First-principles data

Compound; System; Method; Remark; Result
a-Al2O3 (7.2 OH/nm²); (1,3-cyclohexadiene)(p-cymene)ruthenium adsorbed, 1.11 nm² cell; transition-state theory on r²SCAN+rVV10; "not checked against measurements; includes a surface proton's move; one patch of a glass that a learned potential made; the slab has a lower form"; "Arrhenius activation energy of molecular desorption at 250 °C 1.16 eV; log10 of the pre-exponential factor for molecular desorption in s⁻¹ at 250 °C 18.5; lg(k_des/s⁻¹), molecular desorption, T = 150 °C 4.6; lg(k_des/s⁻¹), molecular desorption, T = 250 °C 7.3; lg(k_des/s⁻¹), molecular desorption, T = 350 °C 9.1; lg(k_des/s⁻¹), molecular desorption, T = 450 °C 10.4"
O-covered TiN(111) (1 ML O in the sites the next N layer would occupy), 1/3 of the O carrying H; aniline adsorbed, 0.93 nm² cell; transition-state theory on r²SCAN+rVV10; not checked against measurements; "Arrhenius activation energy of molecular desorption at 250 °C 0.81 eV; log10 of the pre-exponential factor for molecular desorption in s⁻¹ at 250 °C 17.3; lg(k_des/s⁻¹), molecular desorption, T = 150 °C 7.6; lg(k_des/s⁻¹), molecular desorption, T = 250 °C 9.5; lg(k_des/s⁻¹), molecular desorption, T = 350 °C 10.7; lg(k_des/s⁻¹), molecular desorption, T = 450 °C 11.6"
a-SiO2 (4.1 OH/nm²); "Hf(NO3)4 adsorbed on a full inhibitor layer of acetic acid (bound by AcOH + OH* → C2H3O2* + H2O; 3.4 per nm²), 1.45 nm² cell"; transition-state theory on ωB97M-V//r²SCAN+rVV10; "not checked against measurements; one patch of a glass that a learned potential made; the slab has a lower form; with estimated vibrations"; "Arrhenius activation energy of molecular desorption at 250 °C 1.51 eV; lg(k_des/s⁻¹), molecular desorption, T = 150 °C 2.5; lg(k_des/s⁻¹), molecular desorption, T = 250 °C 6.0; lg(k_des/s⁻¹), molecular desorption, T = 350 °C 8.3"
AlN(0001) with 75% of the surface Al atoms bearing NH2 and 25% bearing NH3; trichloro(cyclopentadienyl)hafnium adsorbed, 1.00 nm² cell; transition-state theory on r²SCAN+rVV10; "not checked against measurements; the polar slab has an unscreened field"; "Arrhenius activation energy of molecular desorption at 250 °C 0.54 eV; log10 of the pre-exponential factor for molecular desorption in s⁻¹ at 250 °C 17.5; lg(k_des/s⁻¹), molecular desorption, T = 150 °C 11.0; lg(k_des/s⁻¹), molecular desorption, T = 250 °C 12.3; lg(k_des/s⁻¹), molecular desorption, T = 350 °C 13.1"
hydroxylated monoclinic ZrO2(-111), with 4.5 bridging OH per nm²; "bis(ethylcyclopentadienyl)ruthenium adsorbed on a full inhibitor layer of 3-hexyne (bound by hexyne + H* → C6H11*; 3.0 per nm²), less one molecule per cell,, 1.33 nm² cell"; transition-state theory on HSE06-D3(BJ)//r²SCAN+rVV10; "not checked against measurements; the reference layer relaxed to a lower form; with estimated vibrations"; "Arrhenius activation energy of molecular desorption at 250 °C 0.69 eV; lg(k_des/s⁻¹), molecular desorption, T = 150 °C 10.0; lg(k_des/s⁻¹), molecular desorption, T = 250 °C 11.6; lg(k_des/s⁻¹), molecular desorption, T = 350 °C 12.6"
a-Si3N4 surface bearing 4.3 NH2 groups and 4.3 NH groups per nm²; "bis(ethylcyclopentadienyl)ruthenium adsorbed on a full inhibitor layer of dichlorodimethylsilane (bound by SiMe2Cl2 + H* → SiC2H6Cl* + HCl; 2.6 per nm²), 1.16 nm² cell"; transition-state theory on r²SCAN+rVV10; "not checked against measurements; one patch of a glass that a learned potential made; the slab has a lower form; with estimated vibrations"; "Arrhenius activation energy of molecular desorption at 250 °C 0.70 eV; log10 of the pre-exponential factor for molecular desorption in s⁻¹ at 250 °C 18.2; lg(k_des/s⁻¹), molecular desorption, T = 150 °C 9.8; lg(k_des/s⁻¹), molecular desorption, T = 250 °C 11.5; lg(k_des/s⁻¹), molecular desorption, T = 350 °C 12.5"
model native oxide of Cu: Cu2O(100), bridging OH coverage 5.6 per nm²; "tricarbonyl(trimethylenemethane)ruthenium adsorbed on a full inhibitor layer of 3-hexyne (bound by hexyne + H* → C6H11*; 2.8 per nm²), less one molecule per cell,, 1.43 nm² cell"; transition-state theory on r²SCAN+rVV10; "not checked against measurements; with estimated vibrations"; "Arrhenius activation energy of molecular desorption at 250 °C 0.72 eV; log10 of the pre-exponential factor for molecular desorption in s⁻¹ at 250 °C 17.6; lg(k_des/s⁻¹), molecular desorption, T = 150 °C 9.0; lg(k_des/s⁻¹), molecular desorption, T = 250 °C 10.6; lg(k_des/s⁻¹), molecular desorption, T = 350 °C 11.7"
amorphous TiO2 with 4.1 OH per nm²; "bis(ethylcyclopentadienyl)ruthenium adsorbed on a full inhibitor layer of 3-hexyne (bound by hexyne + H* → C6H11*; 2.7 per nm²), 1.46 nm² cell"; transition-state theory on r²SCAN+rVV10; "not checked against measurements; one patch of a glass that a learned potential made; with estimated vibrations"; "Arrhenius activation energy of molecular desorption at 250 °C 0.57 eV; log10 of the pre-exponential factor for molecular desorption in s⁻¹ at 250 °C 18.2; lg(k_des/s⁻¹), molecular desorption, T = 150 °C 11.4; lg(k_des/s⁻¹), molecular desorption, T = 250 °C 12.7"
a-HfO2 (6.7 OH/nm²); "HfCl4 adsorbed on a full inhibitor layer of butylphosphonic acid (bound by BuPO3H2 + OH* → PC4H10O3* + H2O; 3.3 per nm²), less one molecule per cell,, 1.19 nm² cell"; transition-state theory on ωB97M-V//r²SCAN+rVV10; "not checked against measurements; one patch of a glass that a learned potential made; with estimated vibrations"; "Arrhenius activation energy of molecular desorption at 250 °C 2.07 eV; lg(k_des/s⁻¹), molecular desorption, T = 150 °C -6.5; lg(k_des/s⁻¹), molecular desorption, T = 250 °C -1.7; lg(k_des/s⁻¹), molecular desorption, T = 350 °C 1.5"
bare C54 TiSi2(001) surface; "MoO2Cl2 adsorbed on a full inhibitor layer of (dimethylamino)trimethylsilane (bound by SiMe3(NMe2) → SiC3H9* + C2H6N*; 1.3 per nm²), less one molecule per cell,, 1.57 nm² cell"; transition-state theory on r²SCAN+rVV10; "not checked against measurements; the slab has a lower form; with estimated vibrations"; "Arrhenius activation energy of molecular desorption at 400 °C 5.39 eV; log10 of the pre-exponential factor for molecular desorption in s⁻¹ at 400 °C 17.9; lg(k_des/s⁻¹), molecular desorption, T = 250 °C -34.1; lg(k_des/s⁻¹), molecular desorption, T = 400 °C -22.5; lg(k_des/s⁻¹), molecular desorption, T = 550 °C -15.2"
a-Ta2O5 (4.7 OH/nm²); MoOCl4 adsorbed, 1.27 nm² cell; transition-state theory on ωB97M-V//r²SCAN+rVV10; "not checked against measurements; includes a surface proton's move; one patch of a glass that a learned potential made; the slab has a lower form"; "Arrhenius activation energy of molecular desorption at 250 °C 1.53 eV; lg(k_des/s⁻¹), molecular desorption, T = 150 °C -0.9; lg(k_des/s⁻¹), molecular desorption, T = 250 °C 2.6; lg(k_des/s⁻¹), molecular desorption, T = 350 °C 5.0; lg(k_des/s⁻¹), molecular desorption, T = 450 °C 6.7"
bare (0001) face of ruthenium; "HfCl4 adsorbed on a full inhibitor layer of pivalic acid (bound by tBuCOOH → C5H9O2* + ½ H2; 3.8 per nm²), less one molecule per cell,, 1.57 nm² cell"; transition-state theory on optB88-vdW//r²SCAN+rVV10; "not checked against measurements; it binds more strongly between the inhibitors; with estimated vibrations"; "Arrhenius activation energy of molecular desorption at 250 °C 0.57 eV; lg(k_des/s⁻¹), molecular desorption, T = 150 °C 9.7; lg(k_des/s⁻¹), molecular desorption, T = 250 °C 11.0; lg(k_des/s⁻¹), molecular desorption, T = 350 °C 11.8"
bare W(110); "Mo(CO)6 adsorbed on a full inhibitor layer of octylphosphonic acid (bound by OctPO3H2 → PC8H18O3* + ½ H2; 5.4 per nm²), less one molecule per cell,, 1.48 nm² cell"; transition-state theory on r²SCAN+rVV10; "not checked against measurements; the reference layer relaxed to a lower form; with estimated vibrations"; "Arrhenius activation energy of molecular desorption at 250 °C 0.43 eV; log10 of the pre-exponential factor for molecular desorption in s⁻¹ at 250 °C 16.4; lg(k_des/s⁻¹), molecular desorption, T = 150 °C 11.3; lg(k_des/s⁻¹), molecular desorption, T = 250 °C 12.3; lg(k_des/s⁻¹), molecular desorption, T = 350 °C 13.0"
bare (110) face of tantalum; butanethiol adsorbed, 1.23 nm² cell; transition-state theory on r²SCAN+rVV10; -; "Arrhenius activation energy of molecular desorption at 250 °C 2.00 eV; log10 of the pre-exponential factor for molecular desorption in s⁻¹ at 250 °C 18.0; lg(k_des/s⁻¹), molecular desorption, T = 150 °C -5.8; lg(k_des/s⁻¹), molecular desorption, T = 250 °C -1.2; lg(k_des/s⁻¹), molecular desorption, T = 350 °C 1.8; lg(k_des/s⁻¹), molecular desorption, T = 450 °C 4.0"
bare (111) face of copper; "H2O adsorbed on a full inhibitor layer of 3-hexyne (bound by hexyne → C6H9* + ½ H2; 2.7 per nm²), 1.48 nm² cell"; transition-state theory on rev-vdW-DF2//r²SCAN+rVV10; r2SCAN+rVV10 missed its lab check on layers' densities and losses; "Arrhenius activation energy of molecular desorption at 250 °C 0.20 eV; lg(k_des/s⁻¹), molecular desorption, T = 150 °C 12.1; lg(k_des/s⁻¹), molecular desorption, T = 250 °C 12.6; lg(k_des/s⁻¹), molecular desorption, T = 350 °C 12.9; lg(k_des/s⁻¹), molecular desorption, T = 450 °C 13.1"
bare WC(0001), ending in W; aniline adsorbed, 0.88 nm² cell; transition-state theory on r²SCAN+rVV10; not checked against measurements; "Arrhenius activation energy of molecular desorption at 250 °C 3.31 eV; log10 of the pre-exponential factor for molecular desorption in s⁻¹ at 250 °C 19.4; lg(k_des/s⁻¹), molecular desorption, T = 150 °C -20.0; lg(k_des/s⁻¹), molecular desorption, T = 250 °C -12.4; lg(k_des/s⁻¹), molecular desorption, T = 350 °C -7.3; lg(k_des/s⁻¹), molecular desorption, T = 450 °C -3.7"
amorphous Si2N2O slab bearing NH2 (1.7 nm⁻²), OH (3.4 nm⁻²) and NH (3.4 nm⁻²); RuO4 adsorbed, 1.18 nm² cell; transition-state theory on optB88-vdW//r²SCAN+rVV10; "not checked against measurements; an electron probably moves on adsorption; one patch of a glass that a learned potential made; the slab has a lower form"; "Arrhenius activation energy of molecular desorption at 250 °C 0.46 eV; lg(k_des/s⁻¹), molecular desorption, T = 150 °C 9.8; lg(k_des/s⁻¹), molecular desorption, T = 250 °C 10.9; lg(k_des/s⁻¹), molecular desorption, T = 350 °C 11.5; lg(k_des/s⁻¹), molecular desorption, T = 450 °C 12.0"
bare (110) face of molybdenum; pyridine adsorbed, 1.12 nm² cell; transition-state theory on rev-vdW-DF2//r²SCAN+rVV10; this method missed its lab check on desorption; "Arrhenius activation energy of molecular desorption at 250 °C 2.88 eV; lg(k_des/s⁻¹), molecular desorption, T = 150 °C -16.0; lg(k_des/s⁻¹), molecular desorption, T = 250 °C -9.4; lg(k_des/s⁻¹), molecular desorption, T = 350 °C -5.0; lg(k_des/s⁻¹), molecular desorption, T = 450 °C -1.8"
bare Rh(111); HfCl4 adsorbed, 0.99 nm² cell; transition-state theory on rev-vdW-DF2//r²SCAN+rVV10; "this method missed its lab check on desorption; its electronic state is in doubt; r2SCAN+rVV10's magnetism here may be an artefact"; "Arrhenius activation energy of molecular desorption at 250 °C 2.02 eV; lg(k_des/s⁻¹), molecular desorption, T = 150 °C -7.0; lg(k_des/s⁻¹), molecular desorption, T = 250 °C -2.4; lg(k_des/s⁻¹), molecular desorption, T = 350 °C 0.7; lg(k_des/s⁻¹), molecular desorption, T = 450 °C 3.0"
amorphous WO3 with 4.1 OH/nm² (model of the native oxide on W); "tetrakis(dimethylamido)hafnium adsorbed on a full inhibitor layer of acetic acid (bound by AcOH + OH* → C2H3O2* + H2O; 3.4 per nm²), 1.46 nm² cell"; transition-state theory on rev-vdW-DF2//r²SCAN+rVV10; "not checked against measurements; may be too low, as electrons probably enter the slab's coarsely sampled conduction band; one patch of a glass that a learned potential made; with estimated vibrations"; "Arrhenius activation energy of molecular desorption at 250 °C 1.06 eV; lg(k_des/s⁻¹), molecular desorption, T = 150 °C 10.0; lg(k_des/s⁻¹), molecular desorption, T = 250 °C 12.4"